Within LAK on r2SCAN geometries, an In atom (bonded to 5 O at 2.02 to 2.24 Å) in amorphous InGaZnO4 (cooled at 270 K/ps) (defect-free, quenched sample 2) (remark: such values missed their lab check, which had only other elements; a learned potential made the glass) is found to have a nuclear quadrupole interaction constant C_Q(¹¹⁵In) of 137 MHz.